DFT results

Q: What does r²SCAN+SOC give for a (11-20)-oriented surface of Zr2Mo2C3 in #160 (film thickness 6.3 Å) (remark: doubtful: it includes the strain energy of another functional's geometry)?
A: The surface formation energy is 2.5 J/m2.

Q: What does r²SCAN+SOC give for a (0 0 1)-oriented surface of TlI3 in #62 (film thickness 9.6 Å) (remark: doubtful: it includes the strain energy of another functional's geometry)?
A: The surface formation energy is 0.1 J/m2.

Task: estimate the r2SCAN result for a (11-20)-oriented surface of Rb2NaRhBr6 in #164 (film thickness 11.0 Å).
Answer: surface formation energy 0.2 J/m2

Task: estimate the PET-OMAD-S (machine-learned potential) result for a (1 0 0)-oriented surface of CaAuAl in #129 (film thickness 6.4 Å).
Answer: surface formation energy 1.0 J/m2

Q: What does LDA give for the (100) surface of MgZn2Te3 in I-4m2 (6.5 Å film) (remark: doubtful: it includes the strain energy of another functional's geometry)?
A: The surface formation energy is 0.5 J/m2.

Task: estimate the PBEsol result for the (100) surface of Co3PtNi2 in C2/m (11.4 Å film).
Answer: surface formation energy 2.5 J/m2

Q: What does PBEsol give for a (1 0 0)-oriented surface of MgAc2O4 in #139 (film thickness 3.9 Å)?
A: The surface formation energy is 0.9 J/m2.

Q: What does PET-OMAD-S (machine-learned potential) give for a (1 1 0)-oriented surface of Ag3CuAl2 in #99 (film thickness 4.3 Å)?
A: The surface formation energy is 1.1 J/m2.

Q: What does HSE06 give for a (0 1 0)-oriented surface of MgTe2 in #58 (film thickness 7.0 Å)?
A: The surface formation energy is 0.3 J/m2.

Q: What does CHGNet 0.3.0 (machine-learned potential) give for a (10-10)-oriented surface of CoV in #194 (film thickness 4.1 Å)?
A: The surface formation energy is 2.1 J/m2.

Q: What does PBEsol give for a (1 1 0)-oriented surface of ScZrRu2 in #225 (film thickness 6.8 Å)?
A: The surface formation energy is 2.4 J/m2.

Task: estimate the mBEEF result for a (1 1 0)-oriented surface of AgCu2 in #139 (film thickness 3.8 Å) (remark: doubtful: it includes the strain energy of another functional's geometry).
Answer: surface formation energy 1.1 J/m2

Q: What does GAM give for a (1 1 0)-oriented surface of Y5Ir4Ni in #123 (film thickness 4.7 Å) (remark: doubtful: it includes the strain energy of another functional's geometry)?
A: The surface formation energy is 1.3 J/m2.

Task: estimate the r²SCAN+rVV10 result for a (1 0 1)-oriented surface of Y5Ag in #123 (film thickness 13.6 Å) (remark: doubtful: it includes the strain energy of another functional's geometry).
Answer: surface formation energy 1.3 J/m2

Q: What does HSE06 give for a (0 0 1)-oriented surface of Ni4Cu4Zn in #139 (film thickness 5.3 Å) (remark: doubtful: it includes the strain energy of another functional's geometry)?
A: The surface formation energy is 1.8 J/m2.

Q: What does PBEsol give for a (0 1 0)-oriented surface of Sn5BiSe6 in #12 (film thickness 6.2 Å)?
A: The surface formation energy is 0.5 J/m2.

Task: estimate the vdW-DF-C09 result for a (10-10)-oriented surface of Y3IrAg2 in #164 (film thickness 4.3 Å) (remark: doubtful: it includes the strain energy of another functional's geometry).
Answer: surface formation energy 1.6 J/m2

Q: What does PBEsol give for a (10-10)-oriented surface of Pd2Sn in #189 (film thickness 19.2 Å)?
A: The surface formation energy is 1.5 J/m2.

Task: estimate the PBEsol result for the (001) surface of YbAuIn2 in Cmcm (15.0 Å film).
Answer: surface formation energy 1.1 J/m2

Q: What does HSE06 give for a (1 1 0)-oriented surface of RuRh2Pd in #123 (film thickness 7.6 Å) (remark: doubtful: it includes the strain energy of another functional's geometry)?
A: The surface formation energy is 2.5 J/m2.

Task: estimate the SevenNet-0 (machine-learned potential) result for a (1 0 0)-oriented surface of Ti6C2N in #136 (film thickness 7.4 Å).
Answer: surface formation energy 2.4 J/m2

Q: What does PBEsol give for a (0 0 1)-oriented surface of Y2Hf2N3 in #12 (film thickness 10.9 Å)?
A: The surface formation energy is 1.9 J/m2.

Task: estimate the r2SCAN result for a (1 1 0)-oriented surface of NbMoPt4 in #47 (film thickness 6.8 Å).
Answer: surface formation energy 2.0 J/m2

Task: estimate the WC result for a (1 1 0)-oriented surface of PdNiSb in #216 (film thickness 4.1 Å) (remark: doubtful: it includes the strain energy of another functional's geometry).
Answer: surface formation energy 1.4 J/m2

Q: What does LDA give for a (1 0 0)-oriented surface of Sc4AsTe3 in #139 (film thickness 11.4 Å) (remark: doubtful: it includes the strain energy of another functional's geometry)?
A: The surface formation energy is 0.6 J/m2.

Q: What does PBEsol give for a (0 0 1)-oriented surface of Ca4Sn2N in #141 (film thickness 14.3 Å)?
A: The surface formation energy is 0.6 J/m2.

Task: estimate the LDA result for a (10-10)-oriented surface of Zr3RuRh2 in #164 (film thickness 15.9 Å) (remark: doubtful: it includes the strain energy of another functional's geometry).
Answer: surface formation energy 2.0 J/m2

Task: estimate the PBEsol result for a (0 1 0)-oriented surface of CaAl2O4 in #11 (film thickness 7.5 Å).
Answer: surface formation energy 1.0 J/m2

Q: What does PBEsol give for a (0 1 0)-oriented surface of IrPdSi2 in #11 (film thickness 5.3 Å)?
A: The surface formation energy is 2.0 J/m2.

Q: What does r2SCAN give for the (110) surface of TaPt in P4/nmm (7.1 Å film)?
A: The surface formation energy is 2.1 J/m2.

Q: What does r2SCAN give for the (100) surface of Ag3Te in I4/mmm (10.7 Å film)?
A: The surface formation energy is 0.5 J/m2.

Task: estimate the optB88-vdW result for a (0 1 0)-oriented surface of SrS2 in #15 (film thickness 6.7 Å) (remark: doubtful: it includes the strain energy of another functional's geometry).
Answer: surface formation energy 1.0 J/m2